a-Al₂O₃ (7.2 OH/nm²), reaction O-H* + MoF6 → O-MoF5* + HF at a full inhibitor layer of acetic acid (bound by AcOH + OH* → C2H3O2* + H2O; 5.4 per nm²), 1.11 nm² cell by HSE06-D3(BJ)//r²SCAN+rVV10 (remark: not checked against measurements; one patch of a glass that a learned potential made; the reference layer relaxed to a lower form; the slab has a lower form) -> net reaction energy with reactants and products at infinite separation 2.35 eV
reaction EtCpH* → (EtCp)* + H* on Si-terminated NiSi2(111), EtCpH: 1-ethylcyclopentadiene by RPBE//rev-vdW-DF2 (remark: not checked against measurements) -> reaction energy E_rxn, non-interacting separate adsorbates 0.07 eV